Calculated properties

DD-r²SCANH predicts that WTl3O3F3 (R3, #146) has a calculated Eg^dir of 5.904 eV.
r2SCAN meta-GGA gives Fe3MnN4 (P-43m, #215) a volume of 9.6 Å3/atom.